DFT results

RuCaSrBaO$_6$ (F$\bar{4}$3m) | LDA (remark: not the ground state; doubtful: the cell and its end members may not have kept one structure) | enthalpy of mixing ΔH$_{mix}$ from the Fm$\bar{3}$m end members Ba$_2$CaRuO$_6$ and Sr$_2$CaRuO$_6$ 3.570 meV per atom